monoclinic K₃MoO₇P (C2/m) by r2SCAN meta-GGA => centroid of the K-projected phonon DOS 129 cm-1, centroid of the Mo-projected phonon DOS 278 cm-1, centroid of the P-projected phonon DOS 627 cm-1, centroid of the O-projected phonon DOS 461 cm-1
orthorhombic SnSbO₄ (Cmmm) by r2SCAN meta-GGA => centroid of the Sn-projected phonon DOS 197 cm-1, centroid of the Sb-projected phonon DOS 185 cm-1, centroid of the O-projected phonon DOS 408 cm-1
rhombohedral PtMgSr₃O₆ (R3̄c) by r2SCAN meta-GGA => centroid of the Sr-projected phonon DOS 149 cm-1, centroid of the Mg-projected phonon DOS 299 cm-1, centroid of the Pt-projected phonon DOS 201 cm-1, centroid of the O-projected phonon DOS 401 cm-1
rhombohedral SnIn₄CaS₈ (R3m) by r2SCAN+rVV10 => centroid of the Ca-projected phonon DOS 195 cm-1, centroid of the In-projected phonon DOS 107 cm-1, centroid of the Sn-projected phonon DOS 100 cm-1, centroid of the S-projected phonon DOS 212 cm-1
Sr7CaPd2O12 (R32) by r2SCAN meta-GGA => centroid of the Sr-projected phonon DOS 146 cm-1, centroid of the Ca-projected phonon DOS 254 cm-1, centroid of the Pd-projected phonon DOS 256 cm-1, centroid of the O-projected phonon DOS 378 cm-1
Ag2ZnSnTe4 (I-42m) by r2SCAN+rVV10 => centroid of the Ag-projected phonon DOS 83 cm-1, centroid of the Zn-projected phonon DOS 129 cm-1, centroid of the Sn-projected phonon DOS 126 cm-1, centroid of the Te-projected phonon DOS 108 cm-1
Ag3CrF6 (R-3c) by r2SCAN+U => centroid of the Ag-projected phonon DOS 80 cm-1, centroid of the Cr-projected phonon DOS 331 cm-1, centroid of the F-projected phonon DOS 262 cm-1
monoclinic InNaGe₂O₆ (C2/c) by r2SCAN meta-GGA => centroid of the Na-projected phonon DOS 168 cm-1, centroid of the In-projected phonon DOS 176 cm-1, centroid of the Ge-projected phonon DOS 300 cm-1, centroid of the O-projected phonon DOS 464 cm-1
orthorhombic Bi₂Ba₂O₇ (Imma) by r2SCAN meta-GGA => centroid of the Ba-projected phonon DOS 99 cm-1, centroid of the Bi-projected phonon DOS 151 cm-1, centroid of the O-projected phonon DOS 360 cm-1
Ru2CrGe (Fm-3m) by r2SCAN meta-GGA => centroid of the Ru-projected phonon DOS 192 cm-1, centroid of the Cr-projected phonon DOS 256 cm-1, centroid of the Ge-projected phonon DOS 196 cm-1
monoclinic Zn₂CuF₈ (C2/m) by r2SCAN meta-GGA => centroid of the Cu-projected phonon DOS 297 cm-1, centroid of the Zn-projected phonon DOS 193 cm-1, centroid of the F-projected phonon DOS 289 cm-1
monoclinic La₂O₆Se (C2/c) by r2SCAN meta-GGA => centroid of the La-projected phonon DOS 136 cm-1, centroid of the Se-projected phonon DOS 340 cm-1, centroid of the O-projected phonon DOS 412 cm-1